DFT results

crystal  space group  theory  bulk modulus B [GPa]
LaIrPt2Si  P4mm, #99  r²SCAN  165
AgBSe2  Pna21, #33  r²SCAN  79
BaMgBe4  P6/mmm  PBEsol  52
B4As3P  P-43m, #215  r²SCAN  148
Zr3Ag  P63/mmc, #194  r²SCAN+rVV10  101
orthorhombic perovskite BaCeO3  Pnma, #62  r²SCAN  120
BiSbAs2  P3m1, #156  r²SCAN+rVV10  33
Nb6AuIn  F4132  r²SCAN  177
Li2SrCa2Ge2Te4Se2  R-3m, #166  r²SCAN+rVV10  44
Y4Sb3Te5  P-4m2, #115  r²SCAN+rVV10  67
HgS2  C2/c, #15  r²SCAN  17
CaHf5TiTaCo7Sb8  R3m, #160  PBEsol  126
DyNiAl4  Cmcm, #63  r²SCAN  102
Rb10Pt9S14  R3m  r²SCAN  23
Rh3Sn2Bi  P6/mmm, #191  r²SCAN  142
WReIrB6  Ama2  r²SCAN  332
ZrAl3C3  P63/mmc, #194  PBEsol  191
NbGaSi  Fdd2  r²SCAN  159
DyCo2B2  I4/mmm, #139  r²SCAN  157
zircon-type ThSiO4  -  r²SCAN  177
TaBP2O9  P2/c  r²SCAN  60
Cs2LiRh2ZnAs2Se2  P-4m2, #115  r²SCAN  41
Th4CN3  Pm-3m, #221  r²SCAN  177
Cs4NiVO6  P-1  r²SCAN+U  20